DFT results

formula	system	theory	remark	energy of a shear domain wall (Frenkel-Kontorova model) [eV/nm]	energy of a tensile domain wall (Frenkel-Kontorova model) [eV/nm]	width of a tensile domain wall (Frenkel-Kontorova model) [nm]
GaSe-type Ga2SSe bilayer (upper layer S-Ga-Ga-Se, lower layer Se-Ga-Ga-S, from the bottom) sliding from AbbA BccB to AbbA CaaC stacking	atomic planes listed from the bottom, A/B/C for anions and a/b/c for cations	LDA	not checked against measurements	0.752	1.218	6.52